Calculated properties

Calculations on the gas-phase oxidative addition Rh(acac)(cod) + HI → RhH(acac)(cod)I (acac: acetylacetonate, cod: 1,5-cyclooctadiene) with ωB97X-D3(BJ) yield a Hirshfeld charge on Rh in the product of 0.41 e.

With ωB97X-D3(BJ), we obtain for the gas-phase oxidative addition Rh(acac)(CO) + H2O → RhH(acac)(OH)(CO) (acac: acetylacetonate) a Hirshfeld charge on Rh in the product of 0.45 e.

With ωB97X-D3(BJ), we obtain for the gas-phase oxidative addition Rh(CH2CHCH2)(CO) + CH3CH2I → Rh(CH2CHCH2)(C2H5)I(CO) a Hirshfeld charge on Rh in the product of 0.34 e.

Calculations on gas-phase CH$_{3}$CH$_{2}$I activation by RhCl(CO)$_{2}$ through oxidative addition to yield Rh(C$_{2}$H$_{5}$)ClI(CO)$_{2}$ with ωB97X-D3(BJ) yield a Hirshfeld charge on Rh in the product of 0.31 e.

With ωB97X-D3(BJ), we obtain for the gas-phase activation of CH$_{4}$ by Rh(acac) to give the oxidative addition product RhH(acac)(CH$_{3}$) (acac: acetylacetonate) a Hirshfeld charge on Rh in the product of 0.45 e.

Calculations on the insertion reaction RhCl(CO)$_{2}$ + SiCl$_{2}$ → Rh(SiCl$_{3}$)(CO)$_{2}$ in the gas phase with ωB97X-D3(BJ) yield a Hirshfeld charge on Rh in the product of 0.06 e and a Hirshfeld charge on Si in the product of 0.20 e.

Calculations on the gas-phase oxidative addition RhCl(CO) + NH3 → RhH(NH2)Cl(CO) with ωB97X-D3(BJ) yield a Hirshfeld charge on Rh in the product of 0.41 e.

Calculations on the gas-phase oxidative insertion of Rh(Me-amd)(CO)$_{2}$ into HCl to form RhH(Me-amd)Cl(CO)$_{2}$ (Me-amd: N,N'-dimethylacetamidinate) with ωB97X-D3(BJ) (remark: a species has a lower, rearranged form; the path may end in a higher isomer of the product) yield a Hirshfeld charge on Rh in the product of 0.38 e.